Computed values

r2SCAN+D3(BJ) predicts that the (110) facet of Ti$_5$Rh$_4$Pt (#123) (slab thickness = 8.2 Å) (remark: doubtful: it includes the strain energy of another functional's geometry) has a surface energy σ of 2.55 J/m2.

HSEsol gives the (11$\bar{2}$0) facet of MgBe$_2$P$_2$ (#164) (slab thickness = 9.1 Å) (remark: doubtful: it includes the strain energy of another functional's geometry) a surface energy σ of 1.04 J/m2.

PET-OMat-S (machine-learned potential) gives the (010) facet of PtNiGe$_2$ (#11) (slab thickness = 9.0 Å) a surface energy σ of 1.15 J/m2.

HSE06 hybrid DFT gives the (010) surface of Ca3Ir2Ge4 (C2/m) (4.3 Å film) (remark: doubtful: it includes the strain energy of another functional's geometry) a surface energy σ of 1.04 J/m2.